DFT results

According to rev-vdW-DF2, cleavage of hydrogen from surface-bound CH₃CH₂CH₂CH, with CH₃CH₂CH₂C and H both staying adsorbed, on CoSi₂(111) terminated by silicon (remark: not checked against measurements) has an energy of reaction with all species adsorbed separately of 0.67 eV.
At the rev-vdW-DF2 level, the reaction Ru(tmm)(CO)* → Ru(CO)* + tmm* on Ru(10-15) (tmm: trimethylenemethane) (remark: this method puts whole depositions too far uphill) shows an energy of reaction with all species adsorbed separately of 0.01 eV.
According to optB88-vdW//r2SCAN+rVV10, the reaction Si(nPr)(OMe)3 → Si(nPr)(OMe)2* + OMe* (Si(nPr)(OMe)3 = trimethoxy(propyl)silane) on bare TiN(100) slab (surface cell area 1.16 nm²) (remark: not checked against measurements) has a final-state energy with products adsorbed, relative to reactants at infinite separation of -1.87 eV.
According to HSE06-D3(BJ)//r2SCAN+rVV10, the reaction H* + H* → H2(g) (recombinative desorption) at two bonded surface atoms (Ga-H and N-H) on otherwise clean GaN(10-10), with one Al atom in the nearest like top site that isn't bonded to the site (1.32 nm² supercell) (remark: not checked against measurements) has a reaction energy to the separated products of 2.03 eV, a ΔEr to the adsorbed product state, prior to desorption of 1.85 eV and a product desorption energy of 0.18 eV.